First-principles data

With DFT (r2SCAN), we obtain for delta′-NbN in P63/mmc (at 12 GPa) a product of resistivity and electron mean free path in the ab plane of 27.29 10⁻¹⁶ Ω m² and a ρλ product along [001] of 19.25 10⁻¹⁶ Ω m².
With DFT (r2SCAN), we obtain for α-Mg (+3% biaxial strain in the (0001) plane) a product of resistivity and electron mean free path in the ab plane of 10.91 10⁻¹⁶ Ω m², a ρλ product along [001] of 10.93 10⁻¹⁶ Ω m² and an average of the two in-plane principal stresses (tension taken as positive) of 2.055 GPa.